First-principles data

HSE06 hybrid DFT gives substitutional Tc (Tc$_{\mathrm{Si}}$) in silicon (ground-state configuration in each charge state) a change in formation energy at a hydrostatic volume change of -1.5% (charge +1, Fermi level at the valence band top) of 28 meV and a change in formation energy at a hydrostatic volume change of +1.5% (charge +1, Fermi level at the valence band top) of -28 meV.
HSE06 hybrid DFT predicts that a complex of As at the Si position and a F interstitial defect (As$_{\mathrm{Si}}$–F$_{\mathrm{i}}$) in 4H-silicon carbide (ground-state configuration in each charge state) (remark: not checked against measurements) has a change in formation energy at a hydrostatic volume change of -1.5% (charge 0) of 228 meV, a change in formation energy at a hydrostatic volume change of +1.5% (charge 0) of -220 meV, a change in formation energy at -2% biaxial strain in the (001) plane (charge 0) of 528 meV, a change in formation energy at +2% biaxial strain in the (001) plane (charge 0) of -506 meV, a change in formation energy at -1% strain under uniaxial stress along [100] in the most favourable orientation (charge 0) of 95 meV and a change in formation energy at +1% strain under uniaxial stress along [100] in the most favourable orientation (charge 0) of -105 meV.
HSE06 hybrid DFT predicts that a Ti interstitial defect (Ti$_{\mathrm{i}}$) in monoclinic hafnia (ground-state configuration in each charge state) (remark: the spin is unsure; not checked against measurements) has a change in formation energy at a hydrostatic volume change of -1.5% (charge +2, Fermi level at the valence band top) of 116 meV, a change in formation energy at a hydrostatic volume change of +1.5% (charge +2, Fermi level at the valence band top) of -149 meV, a change in formation energy at -2% biaxial strain in the (001) plane (charge +2, Fermi level at the valence band top) of 174 meV, a change in formation energy at +2% biaxial strain in the (001) plane (charge +2, Fermi level at the valence band top) of -279 meV, a change in formation energy at -1% strain under uniaxial stress along [100] (charge +2, Fermi level at the valence band top) of -58 meV and a change in formation energy at +1% strain under uniaxial stress along [100] (charge +2, Fermi level at the valence band top) of 45 meV.
HSE06 hybrid DFT predicts that a complex of F at the O position and P at the Si position (F$_{\mathrm{O}}$–P$_{\mathrm{Si}}$) in quartz (silica) in No. 154 (ground-state configuration in each charge state) (remark: not checked against measurements) has a change in formation energy at a hydrostatic volume change of -1.5% (charge -2, Fermi level at the valence band top) of 19 meV, a change in formation energy at a hydrostatic volume change of +1.5% (charge -2, Fermi level at the valence band top) of -18 meV, a change in formation energy at -2% biaxial strain in the (001) plane (charge -2, Fermi level at the valence band top) of 123 meV, a change in formation energy at +2% biaxial strain in the (001) plane (charge -2, Fermi level at the valence band top) of -139 meV, a change in formation energy at -1% strain under uniaxial stress along [100] in the most favourable orientation (charge -2, Fermi level at the valence band top) of 10 meV and a change in formation energy at +1% strain under uniaxial stress along [100] in the most favourable orientation (charge -2, Fermi level at the valence band top) of -100 meV.
HSE06 hybrid DFT predicts that Pd at the Al position (Pd$_{\mathrm{Al}}$) in aluminum nitride (ground-state configuration in each charge state) (remark: not checked against measurements) has a change in formation energy at a hydrostatic volume change of -1.5% (charge 0) of 140 meV, a change in formation energy at a hydrostatic volume change of +1.5% (charge 0) of -136 meV, a change in formation energy at -2% biaxial strain in the (001) plane (charge 0) of 230 meV, a change in formation energy at +2% biaxial strain in the (001) plane (charge 0) of -251 meV, a change in formation energy at -1% strain under uniaxial stress along [100] in the most favourable orientation (charge 0) of 41 meV and a change in formation energy at +1% strain under uniaxial stress along [100] in the most favourable orientation (charge 0) of -45 meV.